When a Zn atom (neighbours O at 1.88, 1.93 and 1.99 Å; H at 1.65 Å; nearest metal Ga at 2.88 Å; 1.65 Å from the defect) at an O vacancy holding one H (charge +1; as H on metal; the missing O was bonded to 1 Ga and 2 Zn; nearest metals Zn at 2.0 Å, Ga at 2.1 Å, Zn at 2.3 Å, Ga at 2.9 Å and Ga at 3.2 Å) in non-crystalline Ga-Zn oxide of metal composition Ga:Zn = 1:1 is calculated with HSE06 ΔSCF on r2SCAN geometries (remark: not checked against measurements; a learned potential made the glass; without the cell's charged background, about 0.2 eV higher per unit of positive charge), the zinc 2p core-level binding energy minus its mean value in the film without defects is 0.19 eV.

We ran r2SCAN on r2SCAN+rVV10 geometries on a Si atom (in C6H16NSi; bonded to 2 H and N, and to 2 O of the surface) of the adsorbed product of the step SiH3* → SiH2* + H* (earlier: SiH3(NiPr2) dissociates at its bond to NiPr2) on bare α-Al2O3(0001) (coverage 0.73 per nm²) (remark: the product may have lower forms) and found that its initial-state Bader charge of Si (no core hole) is 2.86 e, its QTAIM charge of Si in the presence of the core hole, including the hole's charge is 2.29 e and its number of electrons gained by the adsorbate on core-hole formation from Bader analysis, which overestimates the charge transfer is 0.47.